Q: What does PBEsol on HSE06 geometries give for the mean line of the regular O atoms inside the amorphous SiO2 on the channel's lower face in a stack of La-doped HfO₂/SiO₂/Si(001) (remark: one small model of the interface)?
A: The atom-to-atom standard deviation σ of the O 1s chemical shift (initial state) is 0.18 eV.

Q: What does DFT-r2SCAN give for the 96 O atoms in amorphous phase of InGaZnO₄ (270 K/ps quench) (defect-free, quenched sample 4) (remark: not checked against measurements; a learned potential made the glass)?
A: The SD over atoms of the O 1s chemical shift (initial state) is 0.34 eV, the minimum initial-state O 1s binding energy shift relative to the mean is -0.91 eV and the most positive initial-state O 1s chemical shift from the average binding energy of these oxygen atoms is 0.72 eV.